{"compound": "RaSb2O6", "space_group": "P-31m", "method": "HSEsol", "computed smallest valence-to-conduction band gap at the same k-point [eV]": 4.696}
{"compound": "Pb5CdSe6", "space_group": "C2/m", "system": "(010) surface, 12.8 Å film", "method": "r2SCAN", "computed smallest valence-to-conduction band gap at the same k-point [eV]": 1.409}
{"compound": "Cd2Hg2ZnS5", "space_group": "Cm", "system": "(0 1 0) facet, t_film = 4.1 Å", "method": "HSE06", "computed smallest valence-to-conduction band gap at the same k-point [eV]": 2.711}
{"compound": "vanadium nitride", "space_group": "I41md", "system": "(1 1 0) facet, t_film = 7.5 Å", "method": "HSE06", "computed smallest valence-to-conduction band gap at the same k-point [eV]": 0.751}
{"compound": "Mg3ZnO4", "space_group": "Cm", "system": "(0 1 0) facet, t_film = 6.6 Å", "method": "PBEsol", "computed smallest valence-to-conduction band gap at the same k-point [eV]": 2.516}
{"compound": "In3Al2P4As", "space_group": "C2", "method": "WC", "computed smallest valence-to-conduction band gap at the same k-point [eV]": 1.223}
{"compound": "RuPS", "space_group": "P21/c", "system": "(1 0 0) facet, t_film = 10.7 Å", "method": "HISS+SOC", "computed smallest valence-to-conduction band gap at the same k-point [eV]": 1.214}
{"compound": "Cs2TlAs", "space_group": "P21/m", "system": "(0 1 0) facet, t_film = 7.5 Å", "method": "HSE12s", "computed smallest valence-to-conduction band gap at the same k-point [eV]": 0.858}
{"compound": "La2SnO5", "space_group": "Pbam", "system": "(0 1 0) facet, t_film = 9.7 Å", "method": "HSE06", "computed smallest valence-to-conduction band gap at the same k-point [eV]": 3.801}
{"compound": "Pb7S5Se2", "space_group": "P-1", "system": "(010) surface, 8.5 Å film", "method": "r2SCAN", "computed smallest valence-to-conduction band gap at the same k-point [eV]": 0.833}
{"compound": "BaAg2SnS2Se2", "space_group": "C2", "system": "(100) surface, 8.2 Å film", "method": "HSE06", "computed smallest valence-to-conduction band gap at the same k-point [eV]": 2.152}
{"compound": "Mg2CdSe2Te", "space_group": "Cmc21", "system": "(1 0 0) facet, t_film = 19.6 Å", "method": "HSE06", "computed smallest valence-to-conduction band gap at the same k-point [eV]": 2.995}